Computed values

elementary step *SiH₃CH₃ → *SiH₂CH₃ + *H on Si-terminated C54-TiSi₂(111) in the presence of 1.7 preadsorbed C₆H₆ per nm², supercell area of 1.82 nm² by harmonic transition-state theory on r²SCAN+rVV10//rev-vdW-DF2 (remark: the same calculation in rev-vdW-DF2 missed its lab check on clean surfaces' barriers) → log₁₀(k_−1/s⁻¹), reverse step, per site with θ = 1 for each reacting adsorbate, T = 300 °C 8.9
reaction SiC(CH3)(NCH3)2* → Me-amd* + Si* on Ni/Si-terminated NiSi(010) (axes b < a < c), Me-amd: N,N'-dimethylacetamidinate by harmonic transition-state theory on optB88-vdW//rev-vdW-DF2 (remark: the same calculation in rev-vdW-DF2 missed its lab check on barriers) → log₁₀(k_−1/s⁻¹), reverse step, per site with θ = 1 for each reacting adsorbate, T = 300 °C 1.0
the reaction Ru(dmbd)(CO)2* → Ru(CO)2* + dmbd* on Ru(0001), dmbd: 2,3-dimethylbutadiene by harmonic transition-state theory on rev-vdW-DF2 (remark: this method missed its lab check on barriers; a ligand is bound by another atom than usual; an earlier saddle may be higher; only an estimate, as no saddle converged) → log₁₀(k_−1/s⁻¹), reverse step, per site with θ = 1 for each reacting adsorbate, T = 300 °C 1.0
the reaction CH3CH2I* → C2H5* + I* on Mo(110) precovered with 5.3 I per nm², 1.12 nm² cell by harmonic transition-state theory on r²SCAN+rVV10//rev-vdW-DF2 (remark: the same calculation in rev-vdW-DF2 missed its lab check on clean surfaces' barriers; the layer rearranges into a higher form than its reference, and a lower one may exist) → log₁₀(k_−1/s⁻¹), reverse step, per site with θ = 1 for each reacting adsorbate, T = 300 °C -2.4
reaction Rh(MeCp)(chd)* → Rh(chd)* + (MeCp)* on Rh(100), chd: 1,3-cyclohexadiene by harmonic transition-state theory on RPBE//rev-vdW-DF2 (remark: the path may rise further; only an estimate, as no saddle converged) → log₁₀(k_−1/s⁻¹), reverse step, per site with θ = 1 for each reacting adsorbate, T = 300 °C -5.9, log10 of the reaction probability per gas-surface collision at 300 °C -8.5
Si₂H₆* → SiH₃SiH₂* + H* on Ir(111) with 2.5 Me-amd per nm², 1.61 nm² cell, Me-amd: N,N'-dimethylacetamidinate by harmonic transition-state theory on rev-vdW-DF2 (remark: this method missed its lab check on clean surfaces' barriers; a bond is so stretched that an adsorbate may be little more than its pieces; the saddle is mainly another motion than the bond's breaking; further bonds break past the saddle) → log₁₀(k_−1/s⁻¹), reverse step, per site with θ = 1 for each reacting adsorbate, T = 300 °C -8.3
the reaction Si2H6* → 2 SiH3* on Ni-terminated δ-Ni2Si(100) (axes b < a < c) precovered with 2.9 PF3 per nm², 1.05 nm² cell by harmonic transition-state theory on optB88-vdW//rev-vdW-DF2 (remark: the same calculation in rev-vdW-DF2 missed its lab check on clean surfaces' barriers; the layer rearranges into a higher form than its reference, and a lower one may exist; the barrier may be too high, as the path starts above the reactants' lowest state; the saddle has no imaginary mode on a rigid slab; the barrier may be too low, as DFT didn't follow the whole path; an earlier saddle may be higher) → log₁₀(k_−1/s⁻¹), reverse step, per site with θ = 1 for each reacting adsorbate, T = 300 °C 1.6
the reaction SiHBr2* → SiHBr* + Br* on Si-terminated tetragonal WSi2(112) by harmonic transition-state theory on RPBE//rev-vdW-DF2 (remark: the surface itself rearranges; no saddle, as the path falls straight to the products) → log₁₀(k_−1/s⁻¹), reverse step, per site with θ = 1 for each reacting adsorbate, T = 300 °C 5.7
Si₃H₈(a) → SiH₃SiH₂SiH₂(a) + H(a) on Si-terminated TaSi₂(10-12) predosed to a coverage of 6.5 I atoms/nm², supercell area of 1.53 nm² by harmonic transition-state theory on rev-vdW-DF2 (remark: this method missed its lab check on clean surfaces' barriers; the surface itself rearranges; an adsorbed state may be short-lived; the search may have missed a lower arrangement of the layer; the barrier may be far too high, as the top wasn't joined to the reactant; no saddle, as the path falls straight to the products; further bonds break past the saddle) → log₁₀(k_−1/s⁻¹), reverse step, per site with θ = 1 for each reacting adsorbate, T = 300 °C 5.3
the reaction AlH(CH3)2* → AlH(CH3)* + CH3* on Al/Ni-terminated NiAl(110) precovered with 7.5 Cl per nm², 0.94 nm² cell by harmonic transition-state theory on r²SCAN+rVV10//rev-vdW-DF2 (remark: the same calculation in rev-vdW-DF2 missed its lab check on clean surfaces' barriers) → log₁₀(k_−1/s⁻¹), reverse step, per site with θ = 1 for each reacting adsorbate, T = 300 °C 4.7, log10 of the reactive sticking coefficient at 300 °C, neglecting site blocking by the layer 0.0
SiI₃OCH₃(a) → SiI₂OCH₃(a) + I(a) on Si-terminated NbSi₂(10-12) predosed to a coverage of 11.7 O atoms/nm², supercell area of 1.53 nm² by harmonic transition-state theory on RPBE//rev-vdW-DF2 (remark: the surface itself rearranges; the layer rearranges into a lower form than its reference; the layer rearranges into a higher form than its reference, and a lower one may exist; the layer has a lower arrangement that the search missed; may include a further rebuilding of the surface) → log₁₀(k_−1/s⁻¹), reverse step, per site with θ = 1 for each reacting adsorbate, T = 300 °C -1.5
reaction Si3H8* → SiH3SiH2SiH2* + H* on Si-terminated IrSi(011) (axes b < a < c) precovered with 2.5 CH2CHCH2 per nm², supercell area of 1.57 nm² by harmonic transition-state theory on optB88-vdW//rev-vdW-DF2 (remark: the same calculation in rev-vdW-DF2 missed its lab check on clean surfaces' barriers; the layer rearranges into a higher form than its reference, and a lower one may exist; an adsorbate has partly split; an adsorbed state may be short-lived; the saddle has no imaginary mode on a rigid slab; the saddle is mainly another motion than the bond's breaking) → log₁₀(k_−1/s⁻¹), reverse step, per site with θ = 1 for each reacting adsorbate, T = 300 °C 1.1
adsorbed SiH₃CH₃ splitting into adsorbed CH₃ and adsorbed SiH₃ on the Si-terminated (111) facet of CoSi₂, precovered with 6.3 CH₂CHCH₂ nm⁻², supercell area of 1.12 nm² by harmonic transition-state theory on r²SCAN+rVV10//rev-vdW-DF2 (remark: the same calculation in rev-vdW-DF2 missed its lab check on clean surfaces' barriers; the surface itself rearranges; the layer rearranges into a higher form than its reference, and a lower one may exist; the barrier may be too high, as the path starts above the reactants' lowest state; a structure isn't fully relaxed; the search may have missed a lower arrangement of the layer; the barrier may be too low, as DFT didn't follow the whole path) → log₁₀(k_−1/s⁻¹), reverse step, per site with θ = 1 for each reacting adsorbate, T = 300 °C -6.3
the reaction Si2H6* → SiH3SiH2* + H* on Co/Si-terminated CoSi(100) precovered with 3.2 Me-amd per nm², 1.56 nm² cell, Me-amd: N,N'-dimethylacetamidinate by harmonic transition-state theory on r²SCAN+rVV10//rev-vdW-DF2 (remark: the same calculation in rev-vdW-DF2 missed its lab check on clean surfaces' barriers; the layer rearranges into a lower form than its reference; the layer has a lower arrangement that the search missed; the slab's lower magnetic state isn't used) → log₁₀(k_−1/s⁻¹), reverse step, per site with θ = 1 for each reacting adsorbate, T = 300 °C 12.1
TaN(10-11) surface reaction Ta(CH₃)₂(NH₃)Cl₂* → Ta(CH₃)₂(NH₂)Cl₂* + H* (ε phase, N-terminated slab) by harmonic transition-state theory on optB88-vdW//rev-vdW-DF2 (remark: the same calculation in rev-vdW-DF2 missed its lab check on barriers; a bond is so stretched that an adsorbate may be little more than its pieces; further bonds break past the saddle) → log₁₀(k_−1/s⁻¹), reverse step, per site with θ = 1 for each reacting adsorbate, T = 300 °C -4.9